{"compound": "α-cristobalite SiO2(101) with single silanols (one OH per surface Si) at 4.9 per nm²", "system": "reaction Y-O-H* + Hf(NMe2)4 → Y-O-Hf(NMe2)3* + HNMe2 (next cycle's ligand exchange; following O-H* + YCp3 → O-Y(C5H5)2* + CpH and then O-Y(C5H5)2* + H2O → O-Y(C5H5)(OH)* + CpH and then O-Y(C5H5)(OH)* + H2O → O-Y(OH)2* + CpH; the grafted Y is bonded to three O and one OH of the surface), in-plane supercell area 1.63 nm²", "method": "RPBE//r2SCAN+rVV10", "remark": "not checked against measurements; a surface group had already gained or lost an atom, unlike in the equation; the reference surface relaxed to a lower form; the starting fragment isn't quite the equation's", "adsorption energy before reaction (negative if bound) [eV]": 0.05, "reaction energy (from the separated reactants to the adsorbed products, before desorption) [eV]": -0.44}
{"compound": "otherwise Cl-passivated Si(001)-2×1 surface", "system": "reaction SiH3CH3(g) → SiH2CH3* + H* (dissociative adsorption) at the two atoms of one dimer (bare Si and bare Si), in-plane supercell area 2.36 nm²", "method": "rev-vdW-DF2//r2SCAN+rVV10", "remark": "not checked against measurements", "adsorption energy before reaction (negative if bound) [eV]": -0.74, "reaction energy (from the separated reactants to the product) [eV]": -2.29}